Calculated properties

## free-standing Hf₀.₅Zr₀.₅O₂ slab (parent phase: monoclinic P21/c, orientation: (110), cation layers: 6), alternately stacked hafnium and zirconium planes, uncoated
r2SCAN+rVV10 results
remark: not checked against measurements
average bond length d_avg in cation layer 1 from the surface (mean of both sides of the slab): 2.071 Å
average bond length d_avg in cation layer 2 from the surface (mean of both sides of the slab): 2.128 Å
average bond length d_avg in cation layer 3 from the surface (mean of both sides of the slab): 2.124 Å

## a free-standing (010) film of 6 cation layers cut from monoclinic (P21/c) HfO2, with 2 NH3 taken up on each face per 26 Å² cell
r2SCAN+rVV10 results
remark: not checked against measurements
average bond length d_avg in cation layer 1 from the surface (mean of both sides of the slab): 2.139 Å
average bond length d_avg in cation layer 2 from the surface (mean of both sides of the slab): 2.127 Å
average bond length d_avg in cation layer 3 from the surface (mean of both sides of the slab): 2.127 Å

## Pbcn ZrO₂ (100) slab in vacuum (6 cation layers), 5.0 x 5.6 x 5.2 Å reference cell for hkl, uncovered surfaces
r2SCAN+rVV10 results
remark: not checked against measurements; the Pbcn crystal isn't quite a minimum; it may have no barrier to the lower form; only metastable
⟨d_bond⟩ in cation layer 1 from the higher-E_vac face: 2.069 Å
⟨d_bond⟩ in cation layer 2 from the higher-E_vac face: 2.114 Å
⟨d_bond⟩ in cation layer 3 from the higher-E_vac face: 2.137 Å
⟨d_bond⟩ in cation layer 4 from the higher-E_vac face: 2.134 Å
⟨d_bond⟩ in cation layer 5 from the higher-E_vac face: 2.161 Å
⟨d_bond⟩ in cation layer 6 from the higher-E_vac face: 2.070 Å